Compound  Symmetry  Case  Method  Remark  Result
amorphous InGaZnO4 with 6.9×10¹⁴ OH/cm²  -  reaction O-H* + Ru(EtCp)2 → O-Ru(EtCp)* + EtCpH (Ru(EtCp)2 = bis(ethylcyclopentadienyl)ruthenium), lateral cell area: 1.16 nm²  r2SCAN+rVV10  this method missed its lab check on barriers; one patch of a glass that a learned potential made; the slab has a lower form  apparent activation energy relative to the separated reactants 0.62 eV
bare Ru(0001) surface  -  reaction Hf(MeCp)2Me(OMe) → Hf(MeCp)2(OMe)* + Me* (Hf(MeCp)2Me(OMe) = methoxo(methyl)bis(methylcyclopentadienyl)hafnium) at a full inhibitor layer of 3-hexyne (bound by hexyne → C6H9* + ½ H2; 3.2 per nm²), less one molecule per cell,, lateral cell area: 1.57 nm²  optB88-vdW//r2SCAN+rVV10  not checked against measurements; an unconfirmed saddle  apparent activation energy relative to the separated reactants 0.97 eV; activation barrier from the adsorbed state 1.78 eV; ΔE‡ shift of the TS level by the inhibitor (inhibited − uninhibited, best site on each) 2.28 eV
gaseous HfCp2(OMe)2⁻  -  doublet, anion of: bis(cyclopentadienyl)dimethoxohafnium  ωB97X-D3(BJ)  more diffuse functions might bind the anion more; the ion is at best metastable  maximum Cp_cent–Hf–O angle 108 °; O–Hf–O valence angle 84 °
gaseous TiCl(NMe2)⁺  -  cation of: chloro(dimethylamido)titanium  ωB97M-V//ωB97X-D3(BJ)  -  ground-state 2S + 1 value 2
Al(Me-amd)(C2H5)2 adsorbed on Al/Rh-terminated RhAl(110)  -  Me-amd: N,N'-dimethylacetamidinate  optB88-vdW//rev-vdW-DF2  the same calculation in rev-vdW-DF2 missed its lab check  binding energy to the surface (negative if bound) -1.84 eV; formation energy referenced to solid Al and gas-phase CH4, NH3 and H2 3.98 eV
TiI4(ads) on clean Ir(111)  -  molecular adsorbate, areal density 0.98 nm⁻²  r2SCAN+rVV10  partly dissociated, with a bond stretched by over 18%; at best metastable, as a reacted form is lower in r2SCAN+rVV10  total Bader charge summed over the adsorbate atoms, net of nuclear charge 0.58 e; change in surface work function due to the adsorbate -1.28 eV
interstitial N at the metastable form of the coincidence interface of C54 TiSi2(001) with N-terminated wurtzite AlN(000-1)  -  solute density one per 0.79 nm², 4:9 coincidence cell, 0.1° rotation, AlN strained by 2.5% and 1.9%, cell setting with a shortest and c longest  r2SCAN  this method missed its lab check; an idealized interface, with no sites tried inside the AlN; the clean interface may be only metastable; the conductor would break within itself first; includes a transfer of charge that parted faces wouldn't have  Rice-Wang change in work of separation per solute atom, solute on the AlN fracture surface (negative if embrittling) 1.70 eV; shift in the work of separation per unit interface area due to segregation, for cleavage leaving the solute on AlN 0.35 J/m²
pristine α-Al2O3(0001)  -  ordered monolayer of the phosphonic acid C11H25O4P (R-PO(OH)2 → RPO3H* + H*, R = 11-hydroxyundecyl, H* on a surface anion), areal density 3.41 nm⁻², 2-molecule supercell  BEEF-vdW on rev-vdW-DF2 geometries  this kind of calculation missed its lab check; such changes were mostly too negative; protons moved, so the layer isn't quite the equation's product; includes a rearrangement of the surface  change in work function after coating, taken as the vacuum-level step with band bending neglected 0.44 eV
half-monolayer (2×1) phase of O in triply coordinated sites on Mo(110)  -  Si atom (bonded to 3 H and N) of intact adsorbed SiH3(NiPr2), θ = 0.89 nm⁻²  r2SCAN on r2SCAN+rVV10 geometries  at best metastable, as a reacted form is lower  initial-state Bader charge of Si (no core hole) 2.70 e; net Bader charge of the core-ionized silicon atom, core-hole charge included 1.85 e; increase in the adsorbate's Bader electron population with the core hole (an overestimate of the charge transfer) 0.51
Si(001)-(2×1) with all other surface sites capped by H  -  reaction SiCl4(g) → SiCl3* + Cl* (dissociative adsorption) at the two atoms of one dimer (bare Si and bare Si), 2.36 nm² slab cell  r2SCAN+rVV10  not checked against measurements  ΔE_ads before reaction (negative if bound) -0.37 eV; product energy referenced to the separated reactants -2.60 eV
the reaction CH2C* → CHC* + H* on Si-terminated NbSi2(10-12)  -  -  harmonic transition-state theory on optB88-vdW//rev-vdW-DF2  the same calculation in rev-vdW-DF2 missed its lab check on barriers  log10(k_f/s⁻¹) at 200 °C 5.9; log10(k_f/s⁻¹) at 300 °C 7.1; log10(k_f/s⁻¹) at 400 °C 7.9; log10 k_b (s⁻¹ per site, unit coverages) at 300 °C 5.2
gas-phase reaction RhHF2 → RhF + HF  -  -  transition-state theory on CCSD(T)//PBE0-D3(BJ)  not checked against measurements; a large T1 diagnostic; the program warned about an electronic state  log10 k_uni (s⁻¹) in the high-pressure limit at 200 °C 8.1; log10 k_uni (s⁻¹) in the high-pressure limit at 300 °C 9.0; log10 k_uni (s⁻¹) in the high-pressure limit at 400 °C 9.7
bare WC(0001), ending in W  -  reaction aniline → NHPh* + H* (by N-H scission), 0.88 nm² cell  RPBE//r2SCAN+rVV10  not checked against measurements  final-state energy with products adsorbed, relative to reactants at infinite separation -1.22 eV
Ga-doped wurtzite Al0.67Sc0.33N with Ga on 8.33% of cation sites  -  (0001) film, equibiaxial strain -2%, one SQS realization (Al28Sc16Ga4N48), single polarization domain  r2SCAN  the same calculation in r2SCAN+rVV10 missed its lab check  effective piezoelectric coefficient d33,f of a clamped film along the film normal 6.14 pm/V
aqueous reaction H2O + H10N6OSi4 (SMILES O[Si]12N[SiH]3N[SiH](N[SiH](N3)N1)N2) → H12N6O2Si4 (SMILES N[SiH]1N[SiH]2N[SiH](N1)N[Si](O)(O)N2)  -  1 mol dm⁻³ in pure water, undissociated forms, no explicit solvent  ωB97M-V/C-PCM//B3LYP-D4  checked against only a few measurements  Gibbs free energy of reaction at 25 °C -86.7 kJ/mol
slab model of the tetragonal Hf0.5Zr0.5O2 (110) surface (P42/nmc, free-standing, 6 cation layers)  -  indexed with a = 3.6 Å, b = 3.6 Å, c = 5.2 Å, Hf and Zr on alternating planes, each surface with 1 NH in place of O per 26 Å²  one-shot HSE06 on r2SCAN+rVV10 orbitals and geometries  not checked against measurements; it may have no barrier to the lower form; sensitive to the arrangement of H; only metastable  ionisation potential shift relative to the clean slab (measured from the bulk valence band maximum, averaged over the two faces) -1.14 eV
Ag at the Σ5 (001) twist boundary in face-centred cubic Rh  -  solute concentration at the boundary of 1 atom/0.72 nm²  r2SCAN  only its sign was checked against measurements  ΔW_sep per solute atom (Rice-Wang), solute at the most stable site of either fracture surface, negative for embrittlement -0.65 eV; change in work of separation per area, solute in the most favourable surface site on either side of the fracture -0.14 J/m²
polar o-ZrO2 with 12.5% of the cations replaced by Y and 3.12% of the O sites left vacant as compensation  -  zero stress, single Zr28Y4O62 SQS, homogeneous polarization switching via the tetragonal phase  r2SCAN+rVV10  not checked against measurements; a more distorted form of the stress-free polar phase is lower; the reversed state isn't stable  energy barrier to attain the tetragonal phase 5.0 meV per formula unit
wurtzite CoO(0001) with 5.7 bridging OH per nm² (a model of cobalt's native oxide)  -  reaction Ru(tmm)(CO)3 → Ru(tmm)(CO)2* + CO (Ru(tmm)(CO)3 = tricarbonyl(trimethylenemethane)ruthenium) at a full inhibitor layer of acetic acid (bound by AcOH + OH* → C2H3O2* + H2O; 5.7 per nm²), less one molecule per cell,, 1.40 nm² cell, gas at 10 Pa  transition-state theory on r2SCAN+rVV10  not checked against measurements; with estimated vibrations  log10(ν / s⁻¹) of the reaction out of the adsorbed state at 250 °C 13.0; log10 of the rate constant from the adsorbed state in s⁻¹ at 250 °C -7.6
Pca2_1 ZrO2:Ta with 12.5% Ta and 3.12% charge-compensating vacancies, both on the cation sublattice  -  zero stress, single Zr27Ta4O64 SQS, homogeneous polarization switching via the tetragonal phase  r2SCAN  the same calculation in r2SCAN+rVV10 missed its lab check; real films switch at far lower fields  homogeneous-switching coercive field from the path's steepest slope, forward 6.9 MV/cm; E_c,int from the path's maximum slope, backward direction 9.3 MV/cm
PF* → F* + P* on Si-terminated tetragonal MoSi2(112)  -  -  RPBE//rev-vdW-DF2  not checked against measurements; the surface itself rearranges  reaction energy with each species adsorbed separately -1.82 eV
the aqueous cleavage of the Sn-O bond of Sn(CH3)(OH)2-OSn(OH)2CH3 (a cluster model of a tin-oxo resist) by H2PO4⁻  -  3 further explicit waters, etchant at 1 mol/L, a path on which the metal first binds the new group  ωB97M-V/SMD//B3LYP-D4  this method missed its lab check; the vibrations don't confirm a saddle; includes the metal's uptake of water; the metal may hold too few waters; forms with a further bridge, which can be much lower, were left out  Gibbs energy of activation Δ‡G for TS1 measured from the isolated reactants (formation of the Sn-O bond, 25 °C) -4.7 kJ/mol
atomic C adsorbed on Co/Si-terminated CoSi2(110)  -  -  rev-vdW-DF2  this method missed its lab check  formation energy referenced to gas-phase CH4 and H2 2.22 eV
free pair of neutral oxygen and cesium atoms  -  spin-polarized (unrestricted), lowest state found  scalar-relativistic r2SCAN  -  ⟨S²⟩ at 1.8 Å 0.76; ⟨S²⟩ at 2 Å 0.76
monoclinic HfO2  P21/c  Nb on Hf's site next to a vacancy of O, on the O site with 3 Hf neighbours at a mean 2.08 Å, net spin 1 μB at charge -2 and 2 μB at charge -3, in a metastable form at charge -2  DD-r2SCAN  a lower electronic state was found; the spin is unsure  triple acceptor level (3-/2-) above E_v 5.71 eV; triple acceptor level (3-/2-) below E_c 0.87 eV
Br2Mo  Cmce, #64  -  optB88-vdW//rev-vdW-DF2  not checked against measurements  Δ_fH at T = 298 K, harmonic, referenced to Mo(s) + Br2(g) at p(Br2) = 1 bar -0.914 eV/atom
free pair of neutral neon and selenium atoms  -  state: lowest found, energy reference: free atoms  scalar-relativistic CCSD(T)  not checked against measurements  interaction energy at a separation of 0.45 Å 938.7 eV; interaction energy at a separation of 0.5 Å 696.3 eV; interaction energy at a separation of 0.6 Å 408.9 eV; interaction energy at a separation of 0.7 Å 244.4 eV; interaction energy at a separation of 0.8 Å 144.1 eV; interaction energy at a separation of 0.9 Å 85.53 eV
Cl on O's site in amorphous Ga-Zn oxide (Ga:Zn = 1:5)  -  at an O site originally bonded to Ga at 1.82 Å, Ga at 1.84 Å, Zn at 1.98 Å  DD-PBE0  a learned potential made the glass; not checked against measurements; one site in one model  O vacancy filling energy relative to ½Cl2 (q = 0 empty, q = +1 filled, E_F at the CBM, negative if exothermic) -1.22 eV; O vacancy filling energy relative to ½Cl2 (q = +2 empty, q = +1 filled, E_F at the CBM, negative if exothermic) -2.38 eV
gaseous TaCl2Br⁻  -  quartet, anion of: bromodichlorotantalum  r2SCAN-D4//ωB97X-D3(BJ)  -  doublet-state electronic energy with respect to the quartet state 0.24 eV
a-InGaZnO (In:Ga:Zn = 2:2:1)  -  In atom (neighbours O at 2.13, 2.21, 2.23, 2.26 and 2.31 Å; H at 1.82 Å; nearest metal In at 3.06 Å; 1.82 Å from the defect) at interstitial H (charge -1; as H on metal; nearest metals In at 1.8 Å, In at 2.1 Å, Ga at 3.3 Å, Zn at 3.4 Å and In at 3.6 Å)  HSE06 ΔSCF on r2SCAN geometries  not checked against measurements; a learned potential made the glass; usually not the lowest form at this charge; without the cell's charged background, about 0.2 eV higher per unit of positive charge  In 3d binding energy relative to the average for indium in the defect-free film -0.22 eV
LiPd  P-6m2  -  TASK  not checked against measurements  ρ₀λ product along a (constant mean free path approximation) 9.32 ×10⁻¹⁶ Ω m²; resistivity–mean free path product for transport along c, constant-λ approximation 38.1 ×10⁻¹⁶ Ω m²; directionally averaged resistivity–mean free path product, constant-λ approximation 12.5 ×10⁻¹⁶ Ω m²
free pair of neutral lanthanum and tungsten atoms  -  lowest state found, V(r)/(Z_1Z_2e²/4πε_0r)  scalar-relativistic r2SCAN  not checked against measurements; r2SCAN's free La atom has a configuration that isn't the lowest in CCSD(T); lacks spin-orbit coupling, which matters here  Coulomb screening factor for atoms 1.8 Å apart 9.81e-05; Coulomb screening factor for atoms 2 Å apart -5.59e-05; Coulomb screening factor for atoms 2.2 Å apart -0.000107